{"formula": "the gas-phase protolysis RhF6 + HN(CH3)2 → Rh(N(CH3)2)F5 + HF", "xc": "transition-state theory with Eckart tunneling on PBE0-D3(BJ)//ωB97X-D3(BJ)", "remark": "the same calculation in ωB97M-V missed its lab check on rates; in ωB97M-V at 300 °C it's limited by collisions, so only an upper bound; needs a change of spin, so may be far slower; overstated, as the saddle lies below the reactants", "log10 of the rate constant in cm³ molecule⁻¹ s⁻¹ (100 °C, quartet path, high-pressure limit)": -9.4, "log10 of the rate constant in cm³ molecule⁻¹ s⁻¹ (200 °C, quartet path, high-pressure limit)": -9.4, "log10 of the rate constant in cm³ molecule⁻¹ s⁻¹ (300 °C, quartet path, high-pressure limit)": -9.3, "log10 of the rate constant in cm³ molecule⁻¹ s⁻¹ (400 °C, quartet path, high-pressure limit)": -9.3}